[r2SCAN] C_Si near the interface of SiO2 with the polar (0001) and (000-1) faces of 4H-SiC, 1.7 Å into the amorphous SiO2 from interface 1, the Si face, (0001), of 4H-SiC against SiO2, at a site bonded to 4 O (remark: one site in one model; shallow levels aren't counted): energetically favoured defect charge q throughout the energy gap of 4H-SiC = 0.00 e